harmonic transition-state theory on RPBE//rev-vdW-DF2 gives Rh(CH2CHCH2)3* → Rh(CH2CHCH2)2* + CH2CHCH2* on NH/Rh(211) (NH precoverage = 7.9 nm⁻²) (slab area 1.78 × 10⁻¹⁴ cm² per cell) (remark: an adsorbed state may be short-lived; may be too fast, as any rise to the separated fragments isn't counted; the reactant is unbound in this method, so this means little) a log10 k_fwd (s⁻¹) at 200 °C of 11.1, a log10 k_fwd (s⁻¹) at 300 °C of 11.4 and a log10 k_fwd (s⁻¹) at 400 °C of 11.7.